HSE06 run on ZnSn₂O₃ in Cmc2₁ finished: calculated bandgap = 2.83 eV
HSE06 run on sulvanite-type Cu₃VTe₄ finished: calculated bandgap = 1.15 eV
HSE06 run on Be₂AlPN₄ in P4̄m2 finished: calculated bandgap = 2.03 eV
r2SCAN run on Cd2PCl in I-42d finished: calculated bandgap = 1.47 eV
HSE06 run on NaAgIn₂Se₄ in P2/m finished: calculated bandgap = 0.53 eV
HSE06 run on MoAl₂As₂S₂ in R3m finished: calculated bandgap = 1.29 eV
HSE06 run on orthorhombic SiAs2 in Pbam finished: calculated bandgap = 1.50 eV
G0W0 with spin-orbit coupling run on ordered ZnSe₀.₂S₀.₈ in I4̄ finished: calculated bandgap = 3.39 eV
HSE06 run on SrMg2Al2N4 in P4/m finished: calculated bandgap = 3.67 eV
HSE06 run on MnGaAl₂Sb₃Se in R3m finished: calculated bandgap = 1.31 eV
HSE06 run on GaTaMoO6 in P42nm finished: calculated bandgap = 1.55 eV
r2SCAN run on Ca2PtO4 in Pbam finished: calculated bandgap = 1.41 eV